Calculated properties

At the r2SCAN meta-GGA level, cleavage along a (100) plane doped with Ir at Mo sites in Mo (Im-3m) (Ir areal density 2.52 nm⁻², i.e. 1 per 4 in-plane primitive cells, uncharged cell, interlayer spacing 1.58 Å at the cut) (remark: r2SCAN probably overstates the clean faces' magnetism) shows a largest local moment μ$_{max}$ for a cleavage gap opened by 2.2 Å without relaxation of 0.62 μB and a largest magnetic moment on any atom after complete rigid separation of 0.58 μB.
At the r2SCAN meta-GGA level, an unsupported nanowire of diameter 0.44 nm with its axis along [110], made of RhSi (P2$_{1}$3) (8 atoms per unit cell, composition Rh$_{4}$Si$_{4}$) (remark: partly reconstructed from the ideal cut; magnetic here, unlike the bulk, perhaps spuriously; another spin state competes; another spin state is nearly tied, and may conduct very differently) shows a max. site magnetic moment of 0.05 μB, a minimum local magnetic moment (negative if antiparallel to the largest) of 0.01 μB and a sum of local magnetic moments per 8-atom cell of 0.21 μB.
According to PBEsol on rescaled r2SCAN geometries, an unsupported nanowire of diameter 0.78 nm with its axis along [110], made of ScAl (Pm-3m) (12 atoms per unit cell, composition Al$_{6}$Sc$_{6}$) has a max. site magnetic moment of 0.31 μB, a minimum local magnetic moment (negative if antiparallel to the largest) of -0.05 μB and a sum of local magnetic moments per 12-atom cell of 0.64 μB.
According to r2SCAN meta-GGA, an unsupported nanowire of diameter 0.59 nm with its axis along [100], made of AuAl$_{2}$ (Fm-3m) (9 atoms per unit cell, composition Al$_{6}$Au$_{3}$) (remark: partly reconstructed from the ideal cut; magnetic here, unlike the bulk, perhaps spuriously; another spin state competes) has a max. site magnetic moment of 0.07 μB, a minimum local magnetic moment (negative if antiparallel to the largest) of 0.00 μB and a sum of local magnetic moments per 9-atom cell of 0.18 μB.
At the PBEsol on rescaled r2SCAN geometries level, a freestanding 3.08 nm thick membrane with (111) surface orientation, made of Rh (Fm-3m) (14 atomic layers thick, top surface covered by an ordered hydrogen overlayer at 8 atoms nm⁻²) (remark: functionals differ widely on its moments) shows a max. site magnetic moment of 0.00 μB.
At the RPBE on rescaled r2SCAN geometries level, an unsupported nanowire of diameter 0.77 nm with its axis along [001], made of Al$_{3}$Hf (I4/mmm) (D0_22, 24-atom repeat unit (Al$_{18}$Hf$_{6}$)) (remark: partly reconstructed from the ideal cut; functionals differ widely on its moments; its moments gain little, and may vanish with more k-points) shows a max. site magnetic moment of 0.00 μB.
According to r2SCAN meta-GGA, a substitutional molybdenum impurity at the Σ5 (210)[001] symmetric tilt grain boundary in face-centered cubic copper (0 K tensile test normal to the grain boundary with no lateral cell relaxation, one Mo atom for every 0.14 nm² of boundary, 30-site bicrystal model measuring 3.6 Å in its narrowest direction with a boundary every 12 Å) has a largest atomic magnetic moment (at the highest normal stress) of 2.8 μB.
According to RPBE on rescaled PBEsol geometries, a freestanding 1 nm thick membrane with (111) surface orientation, made of Ni (Fm-3m) (thickness of 5 atomic planes) has a max. site magnetic moment of 0.68 μB, a minimum local magnetic moment (negative if antiparallel to the largest) of 0.66 μB and a sum of local magnetic moments per 5-atom cell of 3.38 μB.
According to PBEsol on rescaled r2SCAN geometries, an unsupported nanowire of diameter 1.34 nm with its axis along [0001], made of TaN (P-6m2) (38 atoms per unit cell, composition Ta$_{19}$N$_{19}$) (remark: a lower magnetic state may have been missed) has a max. site magnetic moment of 0.32 μB, a minimum local magnetic moment (negative if antiparallel to the largest) of -0.23 μB and a sum of local magnetic moments per 38-atom cell of 0.16 μB.